DFT results

- MgZr₉In₂ (P4/mmm): r2SCAN meta-GGA average volume per atom 22.3 Å³ per atom